DFT results

Task: estimate the DFT-LDA result for Hf0.5Zr0.5O2 (Pca2₁) doped with Ti at 6.25% of the cation sublattice (Hf15Zr15Ti2O64 SQS (one configuration), (001) film strained biaxially by -1%, collective polarization reversal with role reversal of polar and spacer layers) (remark: the same calculation in r2SCAN+rVV10 missed its lab check; real films switch at far lower fields).
Answer: intrinsic coercive field from the maximum slope of the switching path, forward 14.7 MV/cm and intrinsic coercive field from the maximum slope of the switching path, backward 14.8 MV/cm

Q: What does r2SCAN meta-GGA give for polar orthorhombic ZrO2 whose cation sites are 3.12% Y and 3.12% Sc, with 1.56% of the O sites vacant to compensate (zero pressure, single Zr30YScO63 SQS realization, uniform (no nucleation or domain walls) switching through the tetragonal phase) (remark: the same calculation in r2SCAN+rVV10 missed its lab check; real films switch at far lower fields)?
A: The intrinsic coercive field from the maximum slope of the switching path, forward is 8.4 MV/cm and the intrinsic coercive field from the maximum slope of the switching path, backward is 7.3 MV/cm.

Q: What does DFT-LDA give for polar orthorhombic (Pca21) HfO2 ((011) film at +1% biaxial strain, uniform polarization reversal with the polar and spacer layers swapping roles) (remark: the same calculation in r2SCAN+rVV10 missed its lab check; real films switch at far lower fields)?
A: The intrinsic coercive field from the maximum slope of the switching path, forward is 18.3 MV/cm and the intrinsic coercive field from the maximum slope of the switching path, backward is 18.3 MV/cm.

Q: What does DFT (PBEsol) give for Hf0.5Zr0.5O2 (Pca2₁) doped with Ti at 6.25% of the cation sublattice (fully relaxed, one Hf15Zr15Ti2O64 SQS, uniform shift-across (SA) switching path through Pbcm, O passing through the cation planes) (remark: the same calculation in r2SCAN+rVV10 missed its lab check; real films switch at far lower fields)?
A: The intrinsic coercive field from the maximum slope of the switching path, forward is 15.1 MV/cm and the intrinsic coercive field from the maximum slope of the switching path, backward is 15.2 MV/cm.

Q: What does r2SCAN meta-GGA give for Pca2₁ Hf0.25Zr0.75O2 with an uncompensated oxygen-vacancy concentration of 1.56% of the O sublattice (zero pressure, single Zr24Hf8O63 SQS realization, uniform (no nucleation or domain walls) switching through the tetragonal phase) (remark: the same calculation in r2SCAN+rVV10 missed its lab check; real films switch at far lower fields)?
A: The intrinsic coercive field from the maximum slope of the switching path, forward is 12.1 MV/cm and the intrinsic coercive field from the maximum slope of the switching path, backward is 12.2 MV/cm.

Q: What does DFT (PBEsol) give for o-ZrO2:Ce (Pca2₁, 6.25% of cations) with the dopants filling successive neighbouring cation planes stacked along [010] (tetragonal-phase-mediated homogeneous ferroelectric switching, Zr30Ce2O64 supercell, zero external stress) (remark: the same calculation in r2SCAN+rVV10 missed its lab check; real films switch at far lower fields)?
A: The intrinsic coercive field from the maximum slope of the switching path, forward is 9.0 MV/cm and the intrinsic coercive field from the maximum slope of the switching path, backward is 9.1 MV/cm.

Q: What does DFT (PBEsol) give for polar orthorhombic (Pca21) ZrO2 with In on 12.5% of the cation sites and compensating vacancies on 3.12% of the O sites (zero pressure, single Zr28In4O62 SQS realization, uniform (no nucleation or domain walls) switching through the tetragonal phase) (remark: the same calculation in r2SCAN+rVV10 missed its lab check; real films switch at far lower fields)?
A: The intrinsic coercive field from the maximum slope of the switching path, forward is 9.6 MV/cm and the intrinsic coercive field from the maximum slope of the switching path, backward is 5.7 MV/cm.

Q: What does DFT (PBEsol) give for AlN (wurtzite), B content 8.33% of cation sites ((0001) epitaxial film, biaxial strain of -3%, alloy modelled by one Al44B4N48 SQS, spatially uniform P reversal passing through hexagonal BN-like layers) (remark: the same calculation in r2SCAN+rVV10 missed its lab check; real films switch at far lower fields)?
A: The intrinsic coercive field from the maximum slope of the switching path, forward is 49.7 MV/cm and the intrinsic coercive field from the maximum slope of the switching path, backward is 50.6 MV/cm.

Q: What does r2SCAN+rVV10 give for polar orthorhombic (Pca21) Hf0.5Zr0.5O2 with La on 6.25% of the cation sites and compensating vacancies on 1.56% of the O sites (Hf15Zr15La2O63 SQS (one configuration), (111) film strained biaxially by +1%, collective polarization reversal with role reversal of polar and spacer layers) (remark: this method missed its lab check; real films switch at far lower fields)?
A: The intrinsic coercive field from the maximum slope of the switching path, forward is 10.3 MV/cm and the intrinsic coercive field from the maximum slope of the switching path, backward is 4.9 MV/cm.

Q: What does DFT (PBEsol) give for polar orthorhombic (Pca21) HfO2 with Te on 3.12% of the cation sites (stress-free, one quasi-random Hf31TeO64 cell, uniform polarization reversal through the tetragonal structure) (remark: the same calculation in r2SCAN+rVV10 missed its lab check; real films switch at far lower fields)?
A: The intrinsic coercive field from the maximum slope of the switching path, forward is 21.5 MV/cm and the intrinsic coercive field from the maximum slope of the switching path, backward is 21.5 MV/cm.

Q: What does DFT (PBEsol) give for polar orthorhombic ZrO2 (No. 29) with 3.12% of the anions replaced by N and 1.56% of the O sites vacant to balance charge (tetragonal-phase-mediated homogeneous ferroelectric switching, Zr32O61N2 supercell, zero external stress) (remark: the same calculation in r2SCAN+rVV10 missed its lab check; real films switch at far lower fields)?
A: The intrinsic coercive field from the maximum slope of the switching path, forward is 9.2 MV/cm and the intrinsic coercive field from the maximum slope of the switching path, backward is 6.6 MV/cm.

Task: estimate the DFT-LDA result for Pca21-phase HfO2 with Zr on 25% of cation sites, the Zr dopants taking adjacent cation planes normal to the polar phase's c axis in succession (homogeneous switching, Pca2_1 → Pbcm → Pca2_1 with O crossing the cation planes, stress-free Hf24Zr8O64 cell) (remark: the same calculation in r2SCAN+rVV10 missed its lab check; real films switch at far lower fields).
Answer: intrinsic coercive field from the maximum slope of the switching path, forward 17.2 MV/cm and intrinsic coercive field from the maximum slope of the switching path, backward 17.2 MV/cm

Task: estimate the DFT-LDA result for Mg-substituted wurtzite ZnO (50% of all cation sites) with neighboring c-plane cation layers filled one by one (stress-free conditions, Zn24Mg24O48 computational cell, concerted polarization reversal of the whole cell via the layered hexagonal geometry) (remark: the same calculation in r2SCAN+rVV10 missed its lab check; real films switch at far lower fields).
Answer: intrinsic coercive field from the maximum slope of the switching path, forward 9.7 MV/cm and intrinsic coercive field from the maximum slope of the switching path, backward 9.7 MV/cm

Task: estimate the r2SCAN+rVV10 result for wurtzite GaN with Ca on 4.17% of the cation sites and Hf on 4.17% of the cation sites (stress-free, one quasi-random Ga44Ca2Hf2N48 cell, uniform polarization reversal through the layered hexagonal structure) (remark: this method missed its lab check; real films switch at far lower fields).
Answer: intrinsic coercive field from the maximum slope of the switching path, forward 35.9 MV/cm and intrinsic coercive field from the maximum slope of the switching path, backward 34.9 MV/cm

Task: estimate the r2SCAN meta-GGA result for polar o-HfO2 (Pca21) with 12.5% Al on the cation sublattice, 3.12% compensating vacancies on the O sublattice and sequential dopant filling of neighboring cation planes normal to the a axis (polarization flipped uniformly in a stress-free Hf28Al4O62 cell, polar layers and nonpolar spacers trading roles) (remark: the same calculation in r2SCAN+rVV10 missed its lab check; real films switch at far lower fields).
Answer: intrinsic coercive field from the maximum slope of the switching path, forward 9.5 MV/cm and intrinsic coercive field from the maximum slope of the switching path, backward 8.9 MV/cm

Q: What does r2SCAN meta-GGA give for polar orthorhombic ZrO2 (space group Pca2_1) with 12.5% of the cations replaced by In and 12.5% by Nb (zero pressure, single Zr24In4Nb4O64 SQS realization, uniform (no nucleation or domain walls) switching through the tetragonal phase) (remark: the same calculation in r2SCAN+rVV10 missed its lab check; real films switch at far lower fields)?
A: The intrinsic coercive field from the maximum slope of the switching path, forward is 5.7 MV/cm and the intrinsic coercive field from the maximum slope of the switching path, backward is 9.6 MV/cm.